Task: estimate the LAK on r2SCAN geometries result for an O atom (bonded to 2 In and 2 Zn; to 3 In and 2 Zn without the defect; 2.82 Å from the defect) at an O vacancy holding one H (charge +1; as H on metal; the missing O was bonded to 1 In and 2 Zn; nearest metals Zn at 2.0 Å, Zn at 2.2 Å, In at 2.5 Å, Zn at 3.0 Å and In at 3.1 Å) in amorphous In-Ga-Zn oxide (In:Ga:Zn = 2:1:3) (remark: such values missed their lab check; a learned potential made the glass).
Answer: ¹⁷O quadrupole coupling C_Q (eQV_zz/h) -2.32 MHz

Q: What does r2SCAN ΔSCF on r2SCAN+rVV10 geometries give for a C atom (in C2H6Si; bonded to 3 H and Si; one of 2 alike) of the adsorbed product of the step SiMe3* → SiMe2* + Me* (earlier: SiMe3(NMe2) dissociates at its bond to NMe2) on bare Cu(111) (coverage 1.14 per nm²) (remark: its lab check passed, but had no case like this; the product may have lower forms)?
A: The Fermi-referenced C 1s XPS binding energy calibrated to a single measured peak is 283.91 eV.

Task: estimate the hybrid DFT (HSE06) result for S_O in hexagonal La2O3 (1a site, nearest neighbours 6 La + 6 O, d_avg = 2.94 Å) (remark: this charge state isn't settled).
Answer: d_min(S–O), q = +4 1.57 angstrom, off-center displacement of S (charge state +4) 0.35 angstrom, d_min(S–O), q = +3 1.59 angstrom, off-center displacement of S (charge state +3) 0.09 angstrom, d_min(S–O), q = +2 1.69 angstrom and off-center displacement of S (charge state +2) 0.06 angstrom

Q: What does scalar-relativistic Hartree-Fock give for a neutral F atom interacting with a neutral Hg atom in vacuum (lowest potential curve found, separated-atom asymptote set to zero) (remark: not checked against measurements)?
A: The interaction energy at a separation of 0.25 Å is 6961.5 eV, the interaction energy at a separation of 0.3 Å is 4475.3 eV, the interaction energy at a separation of 0.35 Å is 3007.6 eV, the interaction energy at a separation of 0.4 Å is 2103.7 eV, the interaction energy at a separation of 0.45 Å is 1512.3 eV and the interaction energy at a separation of 0.5 Å is 1104.7 eV.

Task: estimate the ωB97X-D3(BJ) result for gaseous PdS (name: palladium monosulfide).
Answer: q_Hirshfeld(Pd) 0.26 e, q_Hirshfeld(S) -0.26 e, net Hirshfeld spin population at the Pd site 0.67 and net Hirshfeld spin population at the S site 1.33

Task: estimate the dielectric-dependent range-separated hybrid r2SCAN result for Zr on Cl's site in free-standing monolayer ZrNCl (β) (remark: a further charge may be stable).
Answer: most stable charge state for EF at midgap 2 e, highest thermodynamically stable charge state 2 e and lower end of the range of stable charges 0.00 e

Q: What does ωB97M-V//ωB97X-D3(BJ) give for the gas-phase dissociation Ru(EtCp)Et(CO)2⁻ → Ru(EtCp)(CO)2 + C2H5⁻ (remark: not checked against measurements)?
A: The E_diss at 0 K is 2.55 eV.

Task: estimate the LAK on r2SCAN geometries result for a Zn atom (bonded to 4 O; 3.60 Å from the defect) at interstitial H (charge -1; as a hydroxyl; nearest metals In at 2.5 Å, In at 2.5 Å, In at 2.8 Å, Zn at 2.8 Å and In at 3.0 Å) in amorphous InGaZnO4 (cooled at 270 K/ps) (remark: such values missed their lab check; a learned potential made the glass; metals trap two of the electrons, and in HSE06 such forms are almost never as stable as charge +1).
Answer: ⁶⁷Zn quadrupolar coupling constant C_Q 21.9 MHz

Task: estimate the RPBE//rev-vdW-DF2 result for the surface reaction SiF2(CH3)2_ads → SiF(CH3)2_ads + F_ads on single-crystal W(110) (remark: not checked against measurements).
Answer: reaction energy with each species adsorbed separately -0.08 eV

Task: estimate the rev-vdW-DF2 result for SiH3SiH2SiH2 adsorbed on Si-terminated TaSi2(10-12) (remark: some starts fell apart, so it may be short-lived).
Answer: net adsorbate charge (Bader partitioning of the electron density) -0.65 e, ΔΦ (after minus before adsorption) at one adsorbate per 1.53 nm² -0.28 eV and highest unscaled harmonic adsorbate frequency ω_max 2121 cm⁻¹

Q: What does vdW-DF2 give for adsorbed NH3 on bare Ta(110) (non-dissociative adsorption, θ = 0.81 nm⁻²)?
A: The shortest N_ads–Ta_surf bond distance is 2.39 angstrom.

Q: What does DFT (r2SCAN) give for intermetallic Ru2Al3 [I4/mmm] (Os2Al3-type, uniaxial tension along [001], other stress components relaxed)?
A: The lateral strain normal to both the tensile axis and [100] at 1% elongation is -0.3 %, the lateral strain normal to both the tensile axis and [100] at 2.5% elongation is -0.6 %, the lateral strain normal to both the tensile axis and [100] at 5% elongation is -1.2 %, the lateral strain normal to both the tensile axis and [100] at 7.5% elongation is -1.8 %, the lateral strain normal to both the tensile axis and [100] at 10% elongation is -2.3 % and the lateral strain normal to both the tensile axis and [100] at 12.5% elongation is -2.8 %.

Task: estimate the r2SCAN+rVV10 on r2SCAN geometries result for interstitial Cu in a-SiCN:H with 21 at.% H (+2 charge state, Fermi level at the middle of the gap, averaged over supercells using the most stable site in each) (remark: not checked against measurements; the glass is a bond-switching model; the guest binds to a flaw of the glass in some cells; an electronic state is unsure; the glass settled further in some cells).
Answer: solution energy referenced to bulk Cu 3.17 eV and solution energy with a gas-phase Cu atom as reference -0.96 eV

Task: estimate the LAK result for C1 Cl1 La2 [R-3m] (structure optimized with r2SCAN).
Answer: average Fermi velocity 5.39 ×10⁵ m/s

Task: estimate the r2SCAN+rVV10 result for the reaction O-H* + Ti(OiPr)4 → O-Ti(OiPr)3* + iPrOH (first ligand exchange) on OH/H-terminated Ge(100)-(2×1), one of each per dimer, with all OH groups on the same side of the dimer row (surface cell area 1.28 nm²) (remark: this method missed its lab check on barriers).
Answer: overall energy barrier including desorption (largest rise from any state to a later one) 0.56 eV

Q: What does rev-vdW-DF2 give for the reaction cyclo[C(CH2CH3)CH2CH2CHCH]* → EtCpH* + H* on Co/Si-terminated CoSi2(110) (EtCpH: 1-ethylcyclopentadiene) (remark: this method missed its lab check)?
A: The activation barrier relative to the adsorbed reactant is 0.66 eV.

Task: estimate the transition-state theory on ωB97M(2)//PBE0-D3(BJ) result for the gas-phase reaction WOCl4 + H2 → W(O)HCl3 + HCl (remark: not checked against measurements).
Answer: log10 of the pseudo-first-order rate coefficient (s⁻¹) at 200 °C under 100 Pa of the co-reactant -12.9, log10 of the pseudo-first-order rate coefficient (s⁻¹) at 300 °C under 100 Pa of the co-reactant -9.9 and log10 of the pseudo-first-order rate coefficient (s⁻¹) at 400 °C under 100 Pa of the co-reactant -7.8

Q: What does B2GP-PLYP-D3(BJ)//ωB97X-D3(BJ) give for electron-impact ion-pair formation from gas-phase TaHCl giving TaH⁺ and Cl⁻ (remark: not checked against measurements; a ground state's spin is unsure)?
A: The 0 K thermochemical threshold energy is 8.53 eV.

Task: estimate the RPBE//rev-vdW-DF2 result for (110)-oriented CoAl with Al(CH3CH(CH2)CH3)2Cl adsorbed on its Al/Co-terminated surface (remark: the same calculation in rev-vdW-DF2 missed its lab check; some starts fell apart, so it may be short-lived).
Answer: adsorption energy (negative values indicate binding) -0.20 eV and E_f (vs. Al(s), CH4(g), HCl(g), H2(g)) 5.05 eV

Task: estimate the DFT (r2SCAN) result for a v_O-H_i pair in ordered Hf0.5Zr0.5O2 [Pc] (polar orthorhombic phase, Hf and Zr in alternate (001) planes, charge -3, at a 3-fold site of O, C1 symmetry, atom: the defect's H, with 2 Zr, 1 Hf and 1 O as neighbours).
Answer: largest wavenumber from the one-atom partial Hessian (rest of the lattice frozen) 1596 cm⁻¹, middle principal Einstein frequency of the atom with the rest of the lattice held fixed 1127 cm⁻¹ and Einstein wavenumber along the softest principal axis (all other atoms fixed) 771 cm⁻¹

Task: estimate the ωB97X-D3(BJ) result for gaseous YCl2(NHMe)⁻ (doublet, anion of: dichloro(methylamido)yttrium).
Answer: distance from central Y to ligand Cl 2.528 angstrom, distance between the yttrium and nitrogen atoms 2.148 angstrom, Cl–Y–Cl angle 118 ° and θ_Cl-Y-N 108 °

Task: estimate the RPBE//rev-vdW-DF2 result for the reaction SiH2* → SiH* + H* on Si-terminated ZrSi2(021) (axes c < a < b) (remark: not checked against measurements).
Answer: reaction energy with each species adsorbed separately -0.48 eV

Q: What does r2SCAN ΔSCF on r2SCAN+rVV10 geometries give for a C atom (bonded to 2 H, O and C; one of 4 alike) of gaseous tetraethoxohafnium (Hf(OEt)4) (isolated gas-phase molecule) (remark: its lab check passed, but lacked some of these elements)?
A: The C 1s photoelectron peak position on a vacuum-referenced binding-energy scale calibrated with one experimental line is 291.82 eV, the C 1s BE shift from C with 4 bonded H neighbors in CH4 vapor is 0.97 eV, the C 1s initial-state shift vs. C bound to 4 H in CH4(g) is 1.74 eV and the final-state effect on the C 1s core-electron binding energy shift from C bonded to 4 H in gaseous CH4 is -0.77 eV.

Task: estimate the ωB97M-V//r2SCAN+rVV10 with a CCSD(T) cluster correction result for the etch step (*O)2SiF2 + H2O(g) → (*O)SiF2(OH) + *OH (H2O breaking the Si-O back bond) on amorphous SiO2 with an OH coverage of 4.1 nm⁻² (starting geometry around one Si atom: Si-F bonds of 1.58 and 1.58 Å, Si-O bonds of 1.59 and 1.61 Å, in a cell of 1.45 nm²) (remark: r2SCAN+rVV10 missed its lab check on barriers; one patch of a glass that a learned potential made; one site of one small amorphous model; the reference surface relaxed to a lower form; the surface is metastable, as it has a lower form).
Answer: energy barrier from the adsorbed state 1.18 eV, energy of the TS referenced to the separated reactants 0.86 eV, reverse activation energy 1.02 eV and effective activation energy Ea,eff (largest uphill climb from any state to a later one) 1.18 eV

Task: estimate the hybrid DFT (HSE06) result for a vacancy of O in monoclinic HfO2 [P21/c] (on the O site with 3 Hf neighbours at a mean 2.08 Å, net spin 0 μB at charge +2 and 1 μB at charge +1).
Answer: (2+/1+) thermodynamic transition level above the valence band edge 3.65 eV and (2+/1+) thermodynamic transition level below the conduction band edge 2.07 eV

Task: estimate the rev-vdW-DF2 result for Ni(dmap) adsorbed on Ni/Si-terminated NiSi(111) (dmap: 1-dimethylamino-2-propoxide).
Answer: net adsorbate charge (Bader partitioning of the electron density) -0.81 e, ΔΦ (after minus before adsorption) at one adsorbate per 1.16 nm² -1.14 eV and highest unscaled harmonic adsorbate frequency ω_max 3044 cm⁻¹

Q: What does ωB97M-V/SMD//B3LYP-D4 give for the second reaction intermediate (IM2) in the aqueous-phase V–O scission of the V2O5 model cluster VO(OH)2-OVO(OH)2 by H3PO4 (3 further explicit waters, etchant at 1 mol/L, a path on which the metal first binds the new group; at this point: with the bond whole and a new group other than water on the metal)?
A: The bond order (Wiberg) of the V–O linkage to the departing fragment is 0.39, the IAO-derived charge of the vanadium center is 1.42 e and the q_IAO(leaving O) is -0.78 e.

Q: What does hybrid DFT (HSE06) give for Al_N in aluminum nitride AlN (charge -1, spin 1/2, about Cs symmetry, nucleus: Al with 3 N at 1.87 to 1.91 Å and 1 Al at 2.27 Å, 2.27 Å from the atom with the most spin, mean of 2 alike) (remark: the isotropic part lacks core polarization)?
A: The principal ²⁷Al hyperfine coupling of smallest magnitude is 200 MHz, the intermediate-magnitude principal value of the ²⁷Al hyperfine tensor is 202 MHz and the largest-magnitude principal component of A(²⁷Al) is 268 MHz.

Q: What does rev-vdW-DF2 give for the band of the antisymmetric deformation of SiH3 bonded to Si (2 modes per cell) at the reacting site after the step SiH4(g) → SiH3* + H* (at two neighbouring top atoms (bare Si and bare Si)) on otherwise hydrogen-terminated Si(111) surface (1.2 nm² supercell) (remark: not checked against measurements; the product may have lower forms)?
A: The IR intensity per cell with the field normal to the surface is 0.0 km/mol.

Task: estimate the PBE0-D3(BJ) result for the gas-phase reaction SnEt4 → SnHEt3 + C2H4.
Answer: magnitude of the imaginary frequency at the transition state 1027 cm⁻¹, transition-state C-H bond length (bond being broken) 1.408 angstrom, transition-state Sn-C bond length (bond being broken) 2.573 angstrom and interatomic distance between tin and hydrogen in the transition state, for the bond that forms 1.910 angstrom

Task: estimate the rev-vdW-DF2 result for a cluster of 4 In atoms on a WSe2 monolayer (prior to any reaction with the substrate) (remark: the same calculation in r2SCAN+rVV10 missed its lab check).
Answer: energy of the heaped or upright form less the flat-lying form 0.63 eV

Task: estimate the RPBE on r2SCAN geometries result for the I2 stacking fault on (0001) in Ti [P63/mmc] (in a short supercell) (remark: the same calculation in r2SCAN missed its lab check on alloys).
Answer: planar fault energy 297 mJ/m²